Computed values

pristine Cu(111), reaction Hacac → acac* + H* (by O-H scission; Hacac = acetylacetone (enol)), slab cell with a surface area of 0.88 nm² by r2SCAN+rVV10 => transition-state Bader charge of the reacting O atom -1.14 e, transition-state Bader charge of the reacting H atom 0.11 e
H interstitial in amorphous In-Ga-Zn-O (In:Ga:Zn = 2:3:1), averaged across sites by HISS (remark: a learned potential made the glass; not checked against measurements; in r2SCAN it would probably ionise first at some sites) => lowest single-jump barrier, M–H → M′–H, charge -1 1.02 eV
VN/AlN/VN stack in short circuit ((0001)-oriented wurtzite film, N-terminated (111) electrodes), 8-cation-layer monodomain film, abrupt interfaces, NaCl-type VN strained to match by r2SCAN+rVV10 (remark: not checked against measurements; the electrode is strained by up to 5.6%; an electrode reconstructed) => normalized out-of-plane polarization P/P_bulk in the middle of the film 101 %
zinc blende GaN co-doped with 4.17% Mg and 4.17% Hf on the cation sites, unstressed, disorder represented by a single Ga₄₄Mg₂Hf₂N₄₈ quasirandom cell by r2SCAN+rVV10 => Ga effective coordination number 4.0, mean bond length around Ga 1.947 Å, Hf effective coordination number 4.0, mean bond length around Hf 2.034 Å, Mg effective coordination number 4.0, mean bond length around Mg 2.037 Å